crystal; symmetry; system; theory; remark; result
gaseous InH3(PMe3); -; name: trihydrido(trimethylphosphine)indium; binary-encounter-Bethe (BEB) theory on Hartree-Fock orbitals with an ωB97M-V threshold; not checked against measurements; "electron-impact total ionization cross section (TICS) at 70 eV 17.3 Å²; electron-impact total ionization cross section (TICS) at 100 eV 16.6 Å²; electron-impact total ionization cross section (TICS) at 200 eV 13.1 Å²; electron-impact total ionization cross section (TICS) at 500 eV 7.71 Å²; electron-impact total ionization cross section (TICS) at 1000 eV 4.69 Å²"
reaction Ir(MeCp)(cod)* → Ir(cyclo[C(CH2)CHCHCHCH])(cod)* + H* on Ir(111) precovered with 0.6 (MeCp) per nm²; -; 1.61 nm² cell, cod: 1,5-cyclooctadiene; r2SCAN+rVV10//rev-vdW-DF2; "the same calculation in rev-vdW-DF2 missed its lab check on clean surfaces' barriers; it binds differently on the clean surface"; E_TS(covered) − E_TS(clean), both relative to the gas phase 0.29 eV
clean tungsten (110) surface; -; ordered monolayer of the thiol C6H6S (R-SH → RS* + ½ H2, R = phenyl); BEEF-vdW on rev-vdW-DF2 geometries; "not checked against measurements; a small difference, which magnifies errors"; "ΔE_rxn per additional molecule for a coverage change from 3.54 to 4.04 nm⁻² (exothermic if negative) -2.5 eV; ΔE_rxn per additional molecule for a coverage change from 4.04 to 4.72 nm⁻² (exothermic if negative) -2.0 eV"
NaNbO3 (perovskite); -; stress-free R3c crystal, a ≤ b ≤ c along the pseudocubic cell edges; DFT-LDA; "not checked against measurements; functionals give different space groups"; "mean Nb polar displacement ⟨u_a⟩ 0.107 Å; polar displacement parallel to b averaged over niobium sites 0.107 Å; polar displacement parallel to c averaged over niobium sites 0.107 Å"
decomposition of surface-bound C2H4 to surface-bound CH2CH and hydrogen adatom on Mo(321); -; -; harmonic transition-state theory on r2SCAN+rVV10//rev-vdW-DF2; the same calculation in rev-vdW-DF2 missed its lab check on barriers; "log₁₀ of the forward rate constant k_f (s⁻¹) at 200 °C 8.2; log₁₀ of the forward rate constant k_f (s⁻¹) at 300 °C 9.2; log₁₀ of the forward rate constant k_f (s⁻¹) at 400 °C 9.8; log10 of the reverse rate constant in s⁻¹ at 300 °C, per site at unit coverages 3.2; reactive sticking coefficient at 300 °C (log10) 0.0"
Zn_Ge in free-standing puckered monolayer GeS; -; -; HSE06 hybrid DFT; "a lower bound, as the guest's own compounds aren't counted; not checked against measurements"; "E^f[D^0] at the Ge-rich limit, with hcp Zn as the Zn reservoir -0.74 eV; E^f[D^0] at the S-rich limit, with hcp Zn as the Zn reservoir -1.19 eV"
single gas-phase pair of neutral Si and Sb atoms; -; lowest electronic state found, relative to the separated-atom limit; scalar-relativistic r2SCAN; not checked against measurements; interaction potential at an internuclear distance of 2.2 Å -2.695 eV
orthorhombic ZrSi; Cmcm; vacancy on the Zr sublattice; RPBE + dilute-defect thermodynamics with r2SCAN vibrations; the same calculation in r2SCAN missed its lab check on diffusion in compounds; "log10 c_eq (per lattice site) at 400 °C, stoichiometric composition -15.2; log10 c_eq (per lattice site) at 400 °C, Si-rich by 0.2 at.% -6.8; log10 c_eq (per lattice site) at 400 °C, Zr-rich by 0.2 at.% -28.0"
3C-SiC; F-43m; Sb on Si's site, with the pure elements as reservoirs; rev-vdW-DF2 with HSE06 band edges; not checked against measurements; "formation energy with the Fermi level at midgap 3.27 eV; preferred defect charge q with the electron chemical potential at mid-gap 1 e"
La-doped wurtzite Al0.67Sc0.33N with La on 8.33% of cation sites; -; (0001) epitaxial film, -3% biaxial strain, alloy modeled by one Al28Sc16La4N48 SQS, polarization reversal of 48 formula units along the lowest path found without constraints; HSE06 on r2SCAN+rVV10 geometries; not checked against measurements; ferroelectric switching barrier 48.5 meV per formula unit
gaseous GeF2(OH); -; name: difluoro(hydroxo)germanium; ωB97M-V without VV10//ωB97X-D3(BJ); not checked against measurements; isotropic static electronic polarizability 5.23 Å³
cubic diamond (C); -; Fe substitutional; HSE06 hybrid DFT; this method missed its lab check; "maximum stable charge state 1 e; minimum stable charge state -1 e"